1. monoclinic Ag2N2C2SO in Pm, no. 6: rVV10 cell volume per atom 17 Å3/atom
2. SrNbNO2 in I4cm, +0.5% uniaxial strain along [110]: r2SCAN0 cell volume per atom 13 Å3/atom
3. monoclinic WNiSi2 in Cm, no. 8: MACE-MPA-0 (machine-learned potential) cell volume per atom 13 Å3/atom
4. tetragonal La2Co2AlSi in P4mm, no. 99: N12 cell volume per atom 20 Å3/atom
5. NaCaBN2 in I-4m2: N12 cell volume per atom 17 Å3/atom
6. monoclinic LuAlO3 in P21/m, no. 11: r2SCAN meta-GGA cell volume per atom 13 Å3/atom
7. AlBN2 in P3m1, at 4 GPa: PET-OMat-S+D3(BJ) (machine-learned potential) cell volume per atom 8 Å3/atom
8. rhombohedral TaIrRhAl in R3m, no. 160: GGA-PBEsol cell volume per atom 15 Å3/atom